Calculated properties

WC run on CuF2O2Sr2 in I4/mmm finished: lowest zone-centre optic mode frequency (negative when imaginary) = 130.4 1/cm
DFT-PBEsol run on F6MgTi in Fm-3m, in the MgZrF6 lattice finished: lowest zone-centre optic mode frequency (negative when imaginary) = 94.86 1/cm, average high-frequency dielectric constant = 2.177, n_∞ (orientational average) = 1.475, n_e − n_o = 0.000
DFT-PBEsol run on fergusonite LaNbO4 in C2/c, -1% biaxial strain in the (010) plane finished: lowest zone-centre optic mode frequency (negative when imaginary) = 111.8 1/cm, average high-frequency dielectric constant = 4.945, n_∞ (orientational average) = 2.224; vs experimental value: unstrained LaNbO4 (fergusonite, C2/c): refractive index = 2.077 (single crystal, least principal value)
SevenNet-l3i5 (machine-learned potential) run on GeSi7W4 in Pmm2 finished: lowest zone-centre optic mode frequency (negative when imaginary) = 102.8 1/cm
DFT-PBEsol run on KCuCl2 in R-3m, +1% biaxial strain in the (0001) plane finished: lowest zone-centre optic mode frequency (negative when imaginary) = 83.61 1/cm, average high-frequency dielectric constant = 2.303, n_∞ (orientational average) = 1.517, n_e − n_o = 0.144
PET-OMAD-S (machine-learned potential) run on Mg2CuAl in Amm2 finished: lowest zone-centre optic mode frequency (negative when imaginary) = 100.3 1/cm
DFT-PBEsol run on LiNbO3-type MgO3Ti in R3c, -1% [11-20] uniaxial strain finished: lowest zone-centre optic mode frequency (negative when imaginary) = 240.8 1/cm, average high-frequency dielectric constant = 5.142, n_∞ (orientational average) = 2.268; vs experimental value: unstrained MgO3Ti (geikielite (hexagonal), R-3): refractive index = 2.19 (mean index)
DFT-PBEsol run on MnNiGa in I4mm finished: lowest zone-centre optic mode frequency (negative when imaginary) = 190.6 1/cm
PBEsol+D3(BJ) run on AgGaTe2 in I-42d, +3.6% shear strain between [100] and [001] finished: lowest zone-centre optic mode frequency (negative when imaginary) = 25.68 1/cm
DFT-PBEsol run on Co2LaLuSi2 in Imma, -2.4% [100] uniaxial strain finished: lowest zone-centre optic mode frequency (negative when imaginary) = 88.34 1/cm
PET-OMat-S (machine-learned potential) run on CFe2 in I4/mcm finished: lowest zone-centre optic mode frequency (negative when imaginary) = -30.62 1/cm
PET-OMat-S (machine-learned potential) run on AlB3N4 in P-4m2 finished: lowest zone-centre optic mode frequency (negative when imaginary) = 287.7 1/cm